DFT results

Yb$_6$NbO$_{12}$ (space group R$\bar{3}$, #148); DFT (PBEsol) (remark: doubtful: two programs disagree under PBEsol); formation energy -2.93 eV per atom
AgHfNbO$_5$ (space group C2/c, #15); DFT (r2SCAN); V/N 15.7 Å³ per atom